Calculated properties

Zr5Sn4 (P63/mcm); EV93; density of states within about 0.4 eV of the Fermi energy: 0.602 states/eV per atom